DFT results

We ran RPBE//rev-vdW-DF2 on atomic hydrogen adsorbed on molybdenum (321) with C₆H₆ preadsorbed at 1.2 per nm² (surface cell area 1.67 nm²) (remark: the same calculation in rev-vdW-DF2 missed its lab check on clean surfaces; the clean surface's cell may differ in width) and found that its change in adsorption energy relative to the clean surface (positive = weaker binding) is -0.02 eV.
We ran rev-vdW-DF2 on the reaction WCl5* → WCl4* + Cl* on Si-terminated tetragonal WSi2(112) precovered with 6.4 Cl per nm² (1.24 nm² cell) (remark: this method missed its lab check on clean surfaces' barriers; the layer has a lower arrangement that the search missed; the saddle has no imaginary mode on a rigid slab; the surface itself rearranges; the layer rearranges into a lower form than its reference; may include a further rebuilding of the surface; it binds differently on the clean surface) and found that its TS energy shift, covered minus clean surface, gas-referenced is 3.20 eV.
We ran HSE06 on niobium on the aluminum site (NbAl) in CuAu-ordered Ga₀.₅Al₀.₅As (atomically ordered alloy) and found that its PL FWHM (300 K, electron capture, initial charge +1) is 0.20 eV.
We ran LAK ΔSCF on r²SCAN geometries on a metal with a share of the trapped electrons at an O vacancy holding one H (charge -1; with two electrons trapped on metals) in non-crystalline Ga-Zn oxide of metal composition Ga:Zn = 1:2 (remark: not checked against measurements; a learned potential made the glass; without the cell's charged background, about 0.2 eV higher per unit of positive charge; some sites may ionize in a larger cell; some sites include a lasting rearrangement of the glass; most sites are probably less stable than at charge +1) and found that its avg. ΔBE(Ga 2p) (18 Ga sites, vs. mean Ga BE of the defect-free film) is -0.56 eV, its min. ΔBE(Ga 2p) (18 Ga sites, vs. mean Ga BE of the defect-free film) is -1.14 eV, its Ga 2p chemical shift with respect to the average Ga 2p binding energy in the defect-free film, highest of 18 sites where that atom is gallium is 0.14 eV, its avg. ΔBE(Zn 2p) (25 Zn sites, vs. mean Zn BE of the defect-free film) is -0.11 eV, its min. ΔBE(Zn 2p) (25 Zn sites, vs. mean Zn BE of the defect-free film) is -0.69 eV and its Zn 2p chemical shift with respect to the average Zn 2p binding energy in the defect-free film, highest of 25 sites where that atom is zinc is 0.52 eV.
We ran r²SCAN on the complex formed by lanthanum on the zirconium site and yttrium on the zirconium site (LaZr–YZr) in monoclinic zirconia (in the q = 0 charge state) and found that its mean Bader charge on the 2 O atoms in the lower-valued of 2 groups at 3.2 Å from the defect centre is -1.36 e, its q_Bader(O) for one atom 3.2 Å from the defect center (higher of 2 distinct values at this distance) is -1.29 e, its Bader atomic charge at a single O site (distance to defect centre: 3.4 Å) is -1.29 e, its Bader atomic charge at a single O site (distance to defect centre: 3.6 Å) is -1.38 e, its average Bader charge of 2 O atoms 4.0 Å from the defect center is -1.36 e and its Bader atomic charge at a single O site (distance to defect centre: 4.4 Å) is -1.35 e.
We ran DD-PBE0 on HSE06 geometries on the complex formed by scandium on the hafnium site and tantalum on the hafnium site (ScHf–TaHf) in polar orthorhombic hafnium oxide [Pca2₁] (charge -1, spin 1/2, about C1 symmetry, nucleus: Hf with 7 O at 2.01 to 2.25 Å, 3.9 Å from the atom with the most spin) (remark: hardly checked against measurements for such a metal; the electron may be partly the host's own; the isotropic part lacks core polarization) and found that its A_iso(¹⁷⁷Hf) is 7.82 MHz and its ¹⁷⁷Hf anisotropic hyperfine parameter b (A∥ = a + 2b) is 0.55 MHz.
When Cu(100) slab, initially bare, with S surface coverage of 1.0 atoms per square nanometre (1.01 nm² surface cell) is calculated with r²SCAN+rVV10 (remark: this method missed its lab check on level shifts), the work function is 4.79 eV and the change in work function from the unmodified surface is 0.19 eV.
When the reaction Rh(cyclo[CH2CH2CHCHCH2CHCHCH])(Cp)* → Rh(Cp)* + cyclo[CH2CH2CHCHCH2CHCHCH]* on Rh(100) is calculated with rev-vdW-DF2 (remark: this method puts whole depositions too far uphill; an adsorbate's ring lies on the surface, and has nearly left its metal), the reaction energy for separately adsorbed reactants and products is -0.51 eV.
When an O atom (neighbours Ga at 1.86 Å (which has 4 O), Ga at 1.87 Å (5 O), In at 2.05 Å (5 O); 3.35 Å from the defect) at an O vacancy (charge 0; the missing O was bonded to 1 In and 2 Ga; nearest metals Ga at 1.3 Å, Ga at 1.4 Å, In at 2.6 Å, Ga at 3.3 Å and In at 3.7 Å) in amorphous In-Ga oxide (In:Ga = 1:5) is calculated with HSE06 on r²SCAN geometries (remark: such values missed their lab check; a learned potential made the glass), the ¹⁷O NMR quadrupolar coupling parameter C_Q is 6.13 MHz and the asymmetry parameter η of the electric field gradient tensor is 0.47.
We ran PBE0-D3(BJ)/SMD//B3LYP-D4 on the wet-etch scission of the Si-O bond in the silicon oxynitride cluster Si(NH₂)(OH)₂-OSiH₃ by 2 × HF (associative route in 1 M pre-associated etchant with 3 extra explicit solvent waters) (remark: this method missed its lab check) and found that its relative free energy ΔG of the adduct INT3 at 25 °C with the separated reactants as reference is -14.5 kJ/mol, its relative Gibbs energy of TS4 (Si-O bond breaking, 25 °C, separated reactants set to zero) is -4.1 kJ/mol and its product-complex free energy at 25 °C, referenced to the free reactants is -50.2 kJ/mol.
When C on N's site next to C on N's site in Si2N2O [Cmc21] (charge 0, spin 1, about C1 symmetry, nucleus: Si with 1 O at 1.63 Å, 2 N at 1.72 to 1.73 Å and 1 C at 1.80 Å, 3.55 Å from the atom with the most spin) is calculated with HSE06 (remark: the isotropic part lacks core polarization), the ²⁹Si A-tensor principal component of least magnitude is 17.9 MHz, the middle principal silicon-29 HFC value by magnitude is 19.6 MHz and the ²⁹Si HF tensor principal value Aii (largest in magnitude) is 20.4 MHz.
We ran PBEsol on the Si adatom on Ni/Si-terminated δ-Ni2Si(101) (unreconstructed surface, lowest-energy termination) (remark: the same calculation in r2SCAN missed its lab check on pure metals' adatoms; a lower path may exist) and found that its energy barrier to migration at right angles to [010] is 1.43 eV and its total activation energy of diffusion (E_form + E_mig), direction perpendicular to [010], stoichiometric crystal at 300 °C is 1.61 eV.
When a freestanding ZrO₂ membrane with (111) faces and 6 cation layers, derived from the polar oIII polymorph (Pca2_1) (polar axis c, with 1 × (OH⁻ added on the positive face and H⁺ added on the negative face), doped with 1 Si for Zr per 46 Å² cell, dopants in the outermost cation layer at the polarization's positive face) is calculated with one-shot HSE06 on r²SCAN+rVV10 orbitals and geometries (remark: not checked against measurements), the silicon doping energy ΔE for film + SiO2 (α-cristobalite) → doped film + ZrO₂ (monoclinic) is 0.773 eV per Si.
We ran PBEsol on SiO₂(101)-supported Ni_2 (α-cristobalite phase, 2.4 –OSiMe3 and 2.4 –OH per nm² of surface) (lowest-energy structure found, unreacted with the surface) (remark: the same calculation in r2SCAN+rVV10 missed its lab check; an atom lies within the surface; rests on an intact structure that is metastable against reacting with the surface) and found that its formation energy per metal atom (reference: bulk metal) is 3.20 eV and its mean adsorption energy per atom relative to free atoms (positive = exothermic) is 2.26 eV.
When the reaction Si2H6(g) → SiH3* + SiH3* (dissociative adsorption; SiH3 goes to the P atom and SiH3 to the In atom) at the two atoms of one dimer (bare In and bare P) on InP (001) (clean, 2x4 mixed-dimer reconstruction) (2.77 nm² surface cell) is calculated with HSE06-D3(BJ)//r²SCAN+rVV10 (remark: r2SCAN+rVV10 missed its lab check on barriers; the path's product lies well above the lowest), the Ea,rev is 0.61 eV.
When a free-standing 1.13 nm thick (111) film of Pt [Fm-3m] (5 atomic layers, with 7.5 F atoms/nm² adsorbed in an ordered layer on the top face) is calculated with RPBE on rescaled PBEsol geometries (remark: this method missed its lab check on elements' work functions), the average work function of the top and bottom surfaces is 6.63 eV.